Within r²SCAN disordered spins, mean field, CoCrO3 (space group R3c) (transition: Curie) is found to have a mean-field T<sub>C</sub> from the disordered local moment (DLM) state of 184 K. MnCoP (space group Pnma, #62) (transition: Curie) was studied in r²SCAN disordered spins, where its mean-field T<sub>C</sub> from the disordered local moment (DLM) state equals 1445 K. MnRuAs (space group P-62m, #189) (transition: Curie) was studied in r²SCAN disordered spins, where its mean-field T<sub>C</sub> from the disordered local moment (DLM) state equals 884 K. Within PBE disordered spins, mean field, Rh2MnSi (space group Fm-3m) (transition: Curie) is found to have a mean-field T<sub>C</sub> from the disordered local moment (DLM) state of 525 K.